Q: What does ωB97X-D3(BJ) give for gaseous SO2F2⁺ (doublet, cation of: sulfuryl fluoride)?
A: The distance from the S centre to the nearest ligand O atom is 1.417 Å, the longest centre–ligand distance r_max(S–O) is 1.465 Å, the distance from central S to ligand F is 1.485 Å, the F–S–F valence angle is 100 degrees, the θ_min(F–S–O) is 110 degrees and the largest angle subtended at S by F and O is 114 degrees.